Task: estimate the PET-OMat-S (machine-learned potential) result for LaNi$_{2}$Ge (R-3m).
Answer: enthalpy of formation -0.57 eV/atom

Task: estimate the DFT-PBEsol result for Na2Ta2SeS3 (P3m1).
Answer: enthalpy of formation -1.19 eV/atom

Task: estimate the DFT (LDA) result for MgRuAl (Pmmm).
Answer: enthalpy of formation -0.22 eV/atom

Task: estimate the DFT-r2SCAN result for ZrTi$_{3}$N$_{2}$S$_{2}$ (P3m1).
Answer: enthalpy of formation -1.78 eV/atom

Q: What does DFT (LDA) give for Ca4Sn2SeO7 (Pm)?
A: The enthalpy of formation is -2.64 eV/atom.

Task: estimate the SCAN+rVV10 result for kesterite-type Cu$_{2}$ZnGeTe$_{4}$.
Answer: enthalpy of formation -0.17 eV/atom

Task: estimate the SCAN+rVV10 result for TaTi$_{3}$C$_{4}$ (Cmmm).
Answer: enthalpy of formation -0.99 eV/atom

Q: What does DFT-HSE06 give for Sc$_{2}$ZnAl (Pmma) (remark: doubtful: it includes the strain energy of another functional's geometry)?
A: The enthalpy of formation is -0.46 eV/atom.

Q: What does MACE-MPA-0 (machine-learned potential) give for AlMoSiN (P6$_{3}$mc)?
A: The enthalpy of formation is -0.08 eV/atom.

Task: estimate the rVV10 result for Sn$_{2}$S$_{3}$ (R-3m).
Answer: enthalpy of formation -0.50 eV/atom
As measured, Sn2S3 (Pnma) has a formation enthalpy of -63 kcal/mol (298 K).

Task: estimate the vdW-DF result for Cu$_{7}$Ga (Fm-3m).
Answer: enthalpy of formation -0.03 eV/atom

Task: estimate the LAK result for SnCGeSi$_{5}$ (Pmm2) (remark: doubtful: it includes the strain energy of another functional's geometry).
Answer: enthalpy of formation 0.35 eV/atom